Calculated properties

crystal, symmetry, theory, tensile strain at the peak stress [%], ideal tensile strength along c [GPa]
Cr₂NiGeO₆, Pnma, r2SCAN+U, 24, 30.5
Re₂W₂ScC₄, P3m1, r2SCAN, 13, 57.3
PtFe₂, I4₁/amd, r2SCAN, 20, 22.5
Nb5O7, Pmm2, r2SCAN, 10, 24.5